Calculated properties

When the Be-H pair (Be_Ga–H_i) in monoclinic Ga2O3 (charge +1, spin 1/2, on the Ga site with 4 O at a mean 1.84 Å, about C1 symmetry, nucleus: Be with 4 O at 1.58 to 1.79 Å, part of the defect, 1.73 Å from the atom with the most spin) is calculated with DD-PBE0 on HSE06 geometries, the ⁹Be Fermi contact parameter is 2.83 MHz, the ⁹Be dipolar HFC constant A_dip (A∥ = A_iso + 2A_dip) is -1.22 MHz, the ⁹Be quadrupole coupling constant is -0.87 MHz and the integrated spin magnetization in the atom's Voronoi volume is -0.006 electrons.